{"formula": "NbWS4", "sg": "#187", "case": "+3% biaxial strain in the (0001) plane", "xc": "PBE+D3(BJ)", "V/N [Å3/atom]": 19.0}
{"formula": "GeC7", "sg": "P-43m", "case": "-0.5% biaxial strain in the (001) plane", "xc": "PET-MAD-S 1.6+D3(BJ) (machine-learned potential)", "V/N [Å3/atom]": 7.1}
{"formula": "Nb5CN4", "sg": "#166", "case": "at 9 GPa", "xc": "PET-OMAD-S (machine-learned potential)", "V/N [Å3/atom]": 10.3}
{"formula": "LaIr3Si2", "sg": "#191", "xc": "DFT (r2SCAN)", "V/N [Å3/atom]": 16.8}